Computed values

* formation of 2 NH2* from N2H4* on Rh(111) at a precoverage of 3.0 CH2CHCH2 nm⁻², 1.01 nm² cell: rev-vdW-DF2 (remark: this method missed its lab check on clean surfaces' barriers) forward barrier E_a,fwd, referenced to the adsorbed reactant 0.33 eV, E_a,rev (from separately adsorbed products) 1.75 eV, difference in gas-referenced transition-state energy between the covered and clean surfaces (covered − clean) 0.48 eV
* amorphous SiO2 with a surface OH density of 4.1 nm⁻², reacted CH2 (turned into CH3 (with H from the slab, on O)), coverage 0.69 per nm²: r2SCAN on r2SCAN+rVV10 geometries (remark: one small patch, and a learned potential made the glass; the surface is metastable, as it has a lower form; other products may be lower) adsorbate-induced vacuum level shift relative to the adsorbate-free surface -0.03 eV